Calculated properties

orthorhombic InAl2PAs2 (space group Imm2, No. 44), (100)-oriented surface, 4.1 Å thick film; DFT-HSE06; electron affinity χ: 3.40 eV
rhombohedral PbSnO2 (space group R3m, No. 160), (11-20)-oriented surface, 7.6 Å thick film; DFT (LDA); electron affinity χ: 3.62 eV
GaAlAs2 (space group P3m1), (11-20) surface, 16.0 Å film; DFT-PBEsol; electron affinity χ: 4.06 eV
HfVO4 (space group Cmmm), (010) surface, 6.6 Å film; DFT-r2SCAN; electron affinity χ: 5.23 eV